DFT results

We ran r²SCAN on Na3WO4F [Pnma] and found that its V/N is 14.8 Å³ per atom.
We ran r²SCAN on ZrTaMo2 [Imm2] and found that its hyperbolic bandwidth is 0.00 eV and its mean interband ε″ (800–2500 nm) is 44.
We ran r²SCAN on stillwellite-type BaBPO5 and found that its abs(C_Q) for B is 0.835 MHz, its highest NQR transition frequency for B is 0.453 MHz, its phosphorus electric field gradient (V_zz) is 5.42 ×10²¹ V/m² and its η_Q(P) is 0.95.
When TiNi2ZnAl4 [I4/mmm] is calculated with r²SCAN, the mean interband ε″ (800–2500 nm) is 29.
When TlV2Br6 [C2/m] is calculated with r2SCAN+U+rVV10, the total magnetic moment per atom is 0.56 μ_B/atom.
We ran r²SCAN on Nb2Ni3B2 [Cmmm] and found that its bare conduction-electron plasma energy E_p is 3.34 eV, its lowest principal unscreened plasma frequency is 2.07 eV, its lowest-energy plasmon is 19.97 eV, its plasmonic quality factor −ε_1/ε_2 at 633 nm is 0.03, its solar energy absorption of an opaque layer is 39 % and its T_lum (film thickness 10 nm) is 19 %.
We ran r2SCAN+rVV10 on Tl2ZnBr3Cl [P21/m] and found that its conduction-band effective mass is 0.60 m0.
When TlPbNdBr6 [P-31c] is calculated with r2SCAN+rVV10, the V/N is 38.0 Å³ per atom.
We ran r2SCAN+rVV10 on C24H18CuN8O2 [P-1] and found that its hole effective mass along a is 14 m0.
When La5YGa6 [Cmmm] is calculated with r²SCAN, the L* is 83, the a* value is -3, the b* is -1 and the chroma in the CIE L*a*b* colour space is 3.
We ran r2SCAN+rVV10 on LaYTe3 [Pnma] and found that its closest Y–Te contact distance is 3.10 Å and its closest La–Te contact distance is 3.19 Å.
We ran r2SCAN+rVV10 on CsHgRuCl6 [P312] and found that its heat of formation is -1.16 eV/atom.
When CuAu5Zn6 [Immm] is calculated with r²SCAN, the computed band gap with SOC is 0.00 eV.
When Ca3NiAu [C2/m] is calculated with r²SCAN, the DOS(E_F) (with SOC) is 0.68 per eV per atom.
We ran r2SCAN+rVV10 on K3CuP2S7 [P21/c] and found that its closest P–S contact distance is 1.99 Å, its closest Cu–S contact distance is 2.19 Å and its closest K–S contact distance is 3.12 Å.
We ran r2SCAN+rVV10 on NbS2 [P1] and found that its heat of formation is -1.19 eV/atom. When NbS2 (phase not stated) is measured, the formation enthalpy is -1.23 eV/atom (298.15 K).